Q: What does r2SCAN+rVV10 give for AsLa8S3Te4 (space group R-3m)?
A: The minimum lanthanum–sulfur bond distance d_min is 2.95 Å, the minimum lanthanum–arsenic bond distance d_min is 2.98 Å and the minimum lanthanum–tellurium bond distance d_min is 3.24 Å.